DFT results

Task: estimate the DFT-PBE result for gallium niobate in P$\bar{4}$m2 (remark: doubtful).
Answer: hole conductivity effective mass (directional harmonic mean) 1.094 m0

Q: What does DFT-PBEsol give for alpha-quartz silica ((0001) plane strained biaxially by -1%) (remark: doubtful)?
A: The hole conductivity effective mass (directional harmonic mean) is 3.292 m0.

Task: estimate the RPBE result for ordered Ge$_{0.25}$Si$_{0.75}$O$_{2}$ in C2 (-1.5% strain along [010], no Poisson relaxation).
Answer: hole conductivity effective mass (directional harmonic mean) 2.460 m0, energy difference ΔE with respect to the unstrained lattice 0.784 meV per atom and tension-positive uniaxial stress -0.773 GPa

Q: What does DFT-PBE give for ordered Hf$_{0.25}$Zr$_{0.5}$Ti$_{0.25}$O$_{2}$ in I$\bar{4}$2m (uniaxially strained by +0.8% along [001])?
A: The hole conductivity effective mass (directional harmonic mean) is 1.712 m0, the energy difference ΔE with respect to the unstrained lattice is 0.487 meV per atom and the tension-positive uniaxial stress is 1.912 GPa.

Q: What does rev-vdW-DF2 give for YIn2Al2N5 in Cm (+2% uniaxial strain along [010])?
A: The hole conductivity effective mass (directional harmonic mean) is 2.530 m0.

Q: What does WC give for zinc silicon nitride in P3m1?
A: The hole conductivity effective mass (directional harmonic mean) is 0.602 m0.

Q: What does LAK give for Pb$_{2}$SnS$_{2}$Te in Imm2?
A: The hole conductivity effective mass (directional harmonic mean) is 0.100 m0.

Task: estimate the DFT-PBE result for Mg₃SSeTe in P3m1, No. 156.
Answer: hole conductivity effective mass (directional harmonic mean) 0.471 m0

Q: What does DFT-PBEsol give for Cs$_{2}$AgYCl$_{6}$ in Fm$\bar{3}$m (in the unit cell of Cs$_{2}$NaYCl$_{6}$)?
A: The hole conductivity effective mass (directional harmonic mean) is 0.864 m0.

Q: What does WC give for Ca$_{2}$PI in R$\bar{3}$m (uniaxially strained by +2.4% along [11$\bar{2}$0])?
A: The hole conductivity effective mass (directional harmonic mean) is 0.674 m0.

Task: estimate the PBE+D3(BJ) result for CuInBr4 in C2/m (at 2 GPa) (remark: doubtful).
Answer: hole conductivity effective mass (directional harmonic mean) 1.652 m0

Q: What does optB88-vdW give for ordered ZnS$_{0.8}$Se$_{0.2}$ in I$\bar{4}$m2 ((001) biaxial strain, ε$_{∥}$ = +2.4%, ε$_{⊥}$ = 0)?
A: The hole conductivity effective mass (directional harmonic mean) is 0.338 m0, the energy difference ΔE with respect to the unstrained lattice is 10.47 meV per atom and the mean in-plane stress σ$_{∥}$ (positive = tensile) is 3.209 GPa.

Q: What does DFT-PBEsol give for Al$_{3}$P$_{2}$As in P3m1 (+1.12% shear deformation between [11$\bar{2}$0] and [1$\bar{1}$00])?
A: The hole conductivity effective mass (directional harmonic mean) is 0.352 m0, the energy difference ΔE with respect to the unstrained lattice is 0.390 meV per atom and the shear stress τ is 0.534 GPa.

Task: estimate the DFT (r2SCAN) result for Pb$_{2}$SnTiO$_{6}$ in Pmm2 (remark: doubtful).
Answer: hole conductivity effective mass (directional harmonic mean) 0.689 m0

Q: What does DFT (r2SCAN) give for ordered Cd$_{0.75}$Zn$_{0.25}$Te$_{0.5}$Se$_{0.5}$ in Pm?
A: The hole conductivity effective mass (directional harmonic mean) is 0.259 m0.

Q: What does vdW-DF-cx give for Sr$_{2}$ZrSnO$_{6}$ in I4/m ((001) plane strained biaxially by +2.25%) (remark: doubtful)?
A: The hole conductivity effective mass (directional harmonic mean) is 2.101 m0.

Q: What does DFT-PBEsol give for Lu4In4AlGaN10 in Pm (remark: doubtful)?
A: The hole conductivity effective mass (directional harmonic mean) is 0.703 m0.

Task: estimate the DFT-PBEsol result for Na3B2Ta2NbO12 in Amm2.
Answer: hole conductivity effective mass (directional harmonic mean) 1.857 m0

Q: What does TPSS give for Cd$_{3}$S$_{2}$Se in Cm?
A: The hole conductivity effective mass (directional harmonic mean) is 0.326 m0.

Q: What does DFT-PBE give for 24R-SiC in R3m (at 16 GPa)?
A: The hole conductivity effective mass (directional harmonic mean) is 0.652 m0.
In the lab, SiC (alpha, wurtzite, P63mc) at ambient pressure shows a hole mass of 1 m_e (300 K).

Task: estimate the vdW-DF-cx result for Sc2InGaSe6 in R3.
Answer: hole conductivity effective mass (directional harmonic mean) 0.791 m0, shear modulus (VRH average) 22.00 GPa, E$_{VRH}$ 59.62 GPa, elastic stiffness c11 100.4 GPa and elastic stiffness c12 58.39 GPa

Q: What does DFT-PBEsol give for Ca$_{2}$YTaF$_{12}$ in C222 (remark: doubtful)?
A: The hole conductivity effective mass (directional harmonic mean) is 4.814 m0.

Task: estimate the DFT (r2SCAN) result for Al$_{2}$ZrO$_{5}$ in Cmcm ((001) plane strained biaxially by +2%).
Answer: hole conductivity effective mass (directional harmonic mean) 1.139 m0, energy difference ΔE with respect to the unstrained lattice 8.524 meV per atom and mean in-plane stress σ$_{∥}$ (positive = tensile) 6.043 GPa

Q: What does PBE+D3(BJ) give for SnO in Pmn21 (+2% uniaxial strain along [001])?
A: The hole conductivity effective mass (directional harmonic mean) is 0.878 m0.